Calculated properties

PBEsol+SOC predicts that AlZr3C2 [P6_3/mmc] (in the Nb3AlC2 lattice) has a mean density of states in a window of roughly ±0.4 eV centred on E_F of 0.387 states/eV per atom.

GFN1-xTB (tight binding) predicts that Ti5S8 [C2/m] (+1.2% isotropic strain within the (001) plane) (remark: doubtful: it relaxed to a cell whose proportions differ from the given one's by over 8%) has a mean density of states in a window of roughly ±0.4 eV centred on E_F of 1.565 states/eV per atom, a strain energy of 2.631 meV/atom and an average in-plane stress (tensile positive) of 1.538 GPa.

PBE gives Mo2Ti2ZrHfN6 [Pm] (-2% isotropic strain within the (001) plane) a mean density of states in a window of roughly ±0.4 eV centred on E_F of 0.355 states/eV per atom, a strain energy of 11.98 meV/atom and an average in-plane stress (tensile positive) of -8.980 GPa.

PBEsol predicts that NiAuSe2 [Amm2] (remark: doubtful) has a mean density of states in a window of roughly ±0.4 eV centred on E_F of 0.730 states/eV per atom.

PBEsol gives ReTcB4 [C2/m] (+1.5% biaxial strain in the (001) plane, other dimensions held) a mean density of states in a window of roughly ±0.4 eV centred on E_F of 0.228 states/eV per atom, a strain energy of 11.00 meV/atom and an average in-plane stress (tensile positive) of 12.95 GPa.

revTPSS gives Cr3Li2SeO8 [R-3m] (remark: doubtful) a mean density of states in a window of roughly ±0.4 eV centred on E_F of 0.110 states/eV per atom and a spin polarization near the Fermi level of 99.93 %.

PBEsol predicts that alpha-Nb2C [Pnma] (+1.6% uniaxial deformation along [010]) has a mean density of states in a window of roughly ±0.4 eV centred on E_F of 0.483 states/eV per atom, a strain energy of 3.696 meV/atom and a uniaxial stress σ (positive in tension) of 5.392 GPa.

LDA predicts that Bi2Lu2AsCl [P3m1] (P = 4 GPa) has a mean density of states in a window of roughly ±0.4 eV centred on E_F of 0.608 states/eV per atom.